Computed values

tetragonal yttrium monotelluride [P4/nmm] was studied in r2SCAN meta-GGA, where its ΔEf equals -1.5 eV per atom.